Computed values

According to transition-state theory on r2SCAN+rVV10, the reaction [C4H10O3P]* + Mo(cht)(CO)3 → [C4H10O3P]Mo(cht)(CO)2* + CO (Mo(cht)(CO)3 = tricarbonyl(cycloheptatriene)molybdenum) at a full inhibitor layer of butylphosphonic acid (bound by BuPO3H2 + OH* → PC4H10O3* + H2O; 3.4 per nm²), less one molecule per cell, on amorphous SiO2 with 4.1 OH per nm² (1.45 nm² cell, gas at 10 Pa) (remark: not checked against measurements; an unconfirmed saddle; one patch of a glass that a learned potential made; the separated products may be too high; the slab has a lower form; with estimated vibrations) has a log10 of the net rate per site in s⁻¹ at 150 °C, ignoring competing reactions of -9.1, a log10 of the net rate per site in s⁻¹ at 250 °C, ignoring competing reactions of -7.5 and a log10 of the net rate per site in s⁻¹ at 350 °C, ignoring competing reactions of -6.4.
According to transition-state theory on r2SCAN+rVV10, the reaction [C4H9O3P]H* + Mo(NtBu)2(NMe2)2 → [C4H9O3P]Mo(NtBu)2(NMe2)* + HNMe2 (Mo(NtBu)2(NMe2)2 = bis(tert-butylimido)bis(dimethylamido)molybdenum) at a full inhibitor layer of butylphosphonic acid (bound by BuPO3H2 + OH* → PC4H10O3* + H2O; 5.4 per nm²), less one molecule per cell, on amorphous Al2O3 with 7.2 OH per nm² (1.11 nm² cell, gas at 10 Pa) (remark: not checked against measurements; a chelated product may be lower; an upper limit; crowded by its periodic images; one patch of a glass that a learned potential made; the reference layer relaxed to a lower form; the slab has a lower form; with estimated vibrations) has a log10 of the net rate per site in s⁻¹ at 150 °C, ignoring competing reactions of 4.2, a log10 of the net rate per site in s⁻¹ at 250 °C, ignoring competing reactions of 4.1 and a log10 of the net rate per site in s⁻¹ at 350 °C, ignoring competing reactions of 4.1.